Simulation summary

Hg$_{2}$Cd$_{5}$Zn$_{3}$Se$_{2}$Te$_{8}$ (Pm) by r2SCAN0 (remark: doubtful: it includes the strain energy of another functional's geometry) => E$_{mix}$ (ref. Cd$_{4}$HgSeTe$_{4}$ and Zn$_{4}$HgSeTe$_{4}$, both R3m) 11.61 meV atom⁻¹